rhombohedral vanadium molybdenum chromium oxide VMo2CrO6 (R3), at 4 gigapascals; DFT-PBEsol; volume 9.5 Å³ per atom
tetragonal intermetallic Cu8Ga (I4/mmm); DFT-r2SCAN (remark: without LO-TO splitting); top optical phonon 222 cm⁻¹